Calculated properties

When the band of the N-C stretch of CH2 bonded to C and N (mixed with the N-C stretch of CH3 bonded to N; skeletal bend at Hf bonded to five N; 2 modes per cell) at the reacting site after the step N-H* + Hf(NEtMe)4 → N-Hf(NEtMe)3* + HNEtMe on α-cristobalite SiO2(101) with 4.9 NH2 per nm² (1.6 nm² cell) is calculated with DFT-PBEsol (remark: not checked against measurements; one of several forms of this termination; the product may have lower forms), the absolute IR intensity A per cell (E-field perpendicular to the surface) is 28 km/mol. We ran DFT-r2SCAN on the fcc Cu(111) / Nb-terminated A15 Nb3Al(001) junction (layers listed bottom to top, 15:3 commensurate supercell, up to 1.7% strain, close-packed directions misaligned by 16° between successive crystals) (remark: an idealized interface) and found that its interlayer spacing between the lower Cu and the upper Nb3Al is 0.77 angstrom, its shortest Cu–Al bond across the interface of lower Cu and upper Nb3Al is 2.47 angstrom and its shortest Cu–Nb bond across the interface of lower Cu and upper Nb3Al is 2.52 angstrom.